DFT results

## zinc-blende BP (space group F-43m), (110) surface, 20.8 Å film
PET-OMat-S (machine-learned potential) results
surface energy: 1.92 J/m2

## ordered Mg0.5Zn0.5O (110) surface (space group P4/mmm), 10.7 Å thick
rigid-ion Morse (force field) results
surface energy: 1.05 J/m2

## elemental ruthenium (0001) surface, 8.6 Å thick
PBEsol+SOC results
remark: doubtful: it includes the strain energy of another functional's geometry
surface energy: 3.07 J/m2

## cadmium germanium nitride (11-20) surface (space group P3m1), 6.6 Å thick
PET-OMAD-S (machine-learned potential) results
surface energy: 0.70 J/m2

## BiSbTe4 (space group C2/m), (010) surface, 6.9 Å film
DFT (r2SCAN) results
remark: doubtful: it includes the strain energy of another functional's geometry
surface energy: 0.23 J/m2

## InGaPSb (space group R3m), (11-20) surface, 4.2 Å film
DFT (PBEsol) results
surface energy: 0.32 J/m2

## δ′-LiAl3 (space group Pm-3m), (111) surface, 14.0 Å film
PET-OMat-S (machine-learned potential) results
surface energy: 0.73 J/m2

## antifluorite Li2Se (space group Fm-3m), (110) surface, 8.5 Å film
DFT (r2SCAN) results
surface energy: 0.50 J/m2

## orthorhombic nickel monogermanide (100) surface (space group Pnma), 13.5 Å thick
DFT (r2SCAN) results
remark: doubtful: it includes the strain energy of another functional's geometry
surface energy: 1.98 J/m2

## BaAg2As2 (100) surface (space group I4/mmm), 9.0 Å thick
DFT (PBE) results
remark: doubtful: it includes the strain energy of another functional's geometry
surface energy: 0.77 J/m2

## lithium metaborate (010) surface (space group P2_1/c), 8.7 Å thick
DFT (PBEsol) results
surface energy: 0.62 J/m2

## SiHfO4 (100) surface (space group P4/nbm), 10.1 Å thick
DFT (r2SCAN) results
remark: doubtful: it includes the strain energy of another functional's geometry
surface energy: 0.95 J/m2

## Li4BaN2 (110) surface (space group I4_1/amd), 5.5 Å thick
PET-OMat-S (machine-learned potential) results
surface energy: 0.83 J/m2

## SrCeO3 (space group P3m1), (11-20) surface, 9.6 Å film
DFT (PBE) results
surface energy: 0.77 J/m2

## tetragonal zirconium trialuminide (100) surface, 4.0 Å thick
r2SCAN+D3(BJ) results
surface energy: 2.03 J/m2

## rutile SnO2 (space group P42/mnm), (100) surface, 7.2 Å film
PET-OMAD-S (machine-learned potential) results
surface energy: 1.29 J/m2

## Cd2HgS2Te (11-20) surface (space group P3m1), 4.3 Å thick
PET-MAD-S 1.6 (machine-learned potential) results
surface energy: 0.22 J/m2

## NbP (space group I41md), (110) surface, 8.2 Å film
revPBE results
remark: doubtful: it includes the strain energy of another functional's geometry
surface energy: 2.01 J/m2

## CoPdSi2 (001) surface (space group P2_1), 14.0 Å thick
MACE-MPA-0 (machine-learned potential) results
surface energy: 1.28 J/m2

## CoAuGeSi (100) surface (space group Pmn2_1), 3.6 Å thick
DFT (PBE) results
remark: doubtful: it includes the strain energy of another functional's geometry
surface energy: 0.92 J/m2

## Ga2NAs (11-20) surface (space group R3m), 3.6 Å thick
DFT (PBEsol) results
surface energy: 0.25 J/m2

## TiMoN2 (space group P-3m1), (10-10) surface, 9.9 Å film
DFT (PBEsol) results
remark: doubtful: it includes the strain energy of another functional's geometry
surface energy: 2.16 J/m2

## LiSnSb (100) surface (space group Cmc2_1), 8.5 Å thick
DFT (PBE) results
remark: doubtful: it includes the strain energy of another functional's geometry
surface energy: 0.34 J/m2

## tetragonal chalcocite (dicopper sulfide), (001) surface, 13.0 Å thick
PBEsol+D3(BJ) results
remark: doubtful: it includes the strain energy of another functional's geometry
surface energy: 1.14 J/m2

## Co2Ni3 (space group Immm), (001) surface, 6.1 Å film
MEAM (force field) results
surface energy: 2.04 J/m2

## copper (111) surface, 8.4 Å thick
MEAM (force field) results
surface energy: 1.17 J/m2
measured: Cu (Fm-3m): mean surface energy 1.67 J/m² (solid-vapour, used for boundary data at 1065 C)

## Zn2Al3 (001) surface (space group Immm), 21.2 Å thick
optB88-vdW results
remark: doubtful: it includes the strain energy of another functional's geometry
surface energy: 0.85 J/m2

## clinoenstatite-type magnesium metagermanate (001) surface, 5.1 Å thick
PBE+D3(BJ) results
remark: doubtful: it includes the strain energy of another functional's geometry
surface energy: 1.38 J/m2

## VMoPt4 (100) surface (space group C2/m), 8.4 Å thick
DFT (PBE) results
surface energy: 2.23 J/m2

## niobium diantimonide (010) surface (space group C2/m), 3.6 Å thick
DFT (r2SCAN) results
remark: doubtful: it includes the strain energy of another functional's geometry
surface energy: 1.07 J/m2

## InGa2Al2Sb5 (11-20) surface (space group R3m), 8.9 Å thick
MACE-MPA-0+D3(BJ) (machine-learned potential) results
surface energy: 0.64 J/m2

## Pb3Si2C (100) surface (space group I-4m2), 4.1 Å thick
r2SCAN+rVV10 results
surface energy: 0.70 J/m2